Simulation summary

Crystal & Case & Functional & Remark & Result \\
\hline
gaseous CuHCl & name: chlorohydridocopper & ωB97X-D3(BJ) & - & harmonic frequency 1 of 4 (lowest to highest) 242 cm⁻¹; harmonic frequency 2 of 4 (lowest to highest) 244 cm⁻¹; harmonic frequency 3 of 4 (lowest to highest) 411 cm⁻¹; harmonic frequency 4 of 4 (lowest to highest) 1984 cm⁻¹ \\
adsorbate-free Si(100) with tilted dimers in a p(2×2) arrangement & band of the N-C stretch of CH2 bonded to C and N (mixed with the N-C stretch of CH3 bonded to N; the higher in wavenumber of 2 such; 2 modes per cell) at the reacting site after the step Hf(NEtMe)4 → Hf(NEtMe)3* + NEtMe*, 1.2 nm² surface cell & r2SCAN+rVV10 & the product may have lower forms & harmonic freq. (intensity-weighted avg.) 1187 cm⁻¹; harmonic wavenumber after deuteration (H → D) 1181 cm⁻¹ \\